Computed values

Within phonons at Γ and the response to a field (r2SCAN+rVV10), SrPb₄Se₅ (space group I4/m, tetragonal) (temperature: 600, bands: hse06, carriers: holes, doping: 19) is found to have a static permittivity entered in the AMSET transport calculation of 92.2 and an effective polar phonon frequency in energy units of 18 meV.